First-principles data

Q: What does r²SCAN give for interstitial F at the coherent interface of C54 TiSi2(001) with O-terminated α-quartz SiO2(0001) (most stable interstitial site, one solute atom per 0.59 nm², matched at 1:1 surface cells, rotated by 0.1°, SiO2 strained by -2.9% and -3.4%, with a the shortest axis and c the longest) (remark: not checked against measurements; an idealized interface, with no sites tried inside the SiO2)?
A: The segregation energy from an interstitial site in bulk TiSi2 (negative if bound) is -3.74 eV.

Task: estimate the HSE06 on r²SCAN+rVV10 geometries result for HfO2 (polar orthorhombic Pca2₁) doped with Ba on 3.12% of the cation sublattice and charge-balanced by vacancies on 1.56% of O sites (ε = -2% (biaxial), (001) film, Hf31BaO63 SQS supercell, uniform P reversal along the tetragonal-mediated path) (remark: not checked against measurements; the tetragonal structure is distorted).
Answer: switching barrier 92.0 meV per formula unit

Q: What does GGA-PBEsol give for (011)-twinned MnP-type NiSi with Ni replaced by Si at the twin boundary (areal solute density 1.51 atoms/nm²) (remark: not checked against measurements)?
A: The segregation energy from the same sort of site in bulk NiSi (negative if bound) (most stable site) is -0.39 eV.

Task: estimate the B2GP-PLYP-D3(BJ)//ωB97X-D3(BJ) result for gaseous Rh(O2CH) (name: (formato)rhodium) (remark: the singlet is spin-contaminated, so the true gap may differ much).
Answer: electronic energy of the singlet relative to the triplet 0.36 eV

Q: What does RPBE//rev-vdW-DF2 give for the reaction Co(CH2CHCH2)(CO)3(g) + SiH3Cl(g) → CoSi(s) + 1/2 C2H4(g) + C2H2(g) + 3 CO(g) + 3/2 H2(g) + HCl(g) (remark: this method missed its lab check, putting depositions too far uphill)?
A: The electronic reaction energy is 3.86 eV, the reaction free energy with each gas at 1 bar (200 °C) is 0.24 eV, the reaction free energy with each gas at 1 bar (300 °C) is -0.43 eV and the reaction free energy with each gas at 1 bar (400 °C) is -1.10 eV.

Q: What does G0W0 from r²SCAN + r²SCAN relaxation energies give for a P atom occupying a Ca lattice site (P_Ca) in CaF2 (Fm-3m, no. 225) (remark: an unsure finite-size correction; a charge may not be stable; the host's gap may be too narrow; not converged with the cell's size; not checked against measurements)?
A: The transition level above valence band (-2/-3) is 9.28 eV and the transition level above valence band (-3/-4) is 9.38 eV.

Task: estimate the RPBE on rescaled rev-vdW-DF2 geometries result for Zr substituting for one Ir atom at a depth of 4.4 Å in Al/Ir-terminated IrAl(110) (remark: the same calculation in rev-vdW-DF2 missed its lab check on pure metals).
Answer: substitution energy (Zr taken from solid Zr, Ir returned to solid Ir) 2.10 eV

Q: What does HSE give for interstitial vanadium (V, which isn't a vacancy) in diamond cubic Si (Fd-3m) (in its lowest form at each charge) (remark: the spin is unsure)?
A: The isotropic principal value of the elastic dipole (positive if it expands the crystal) (charge +1, Fermi level at the valence band top) is 4.5 eV.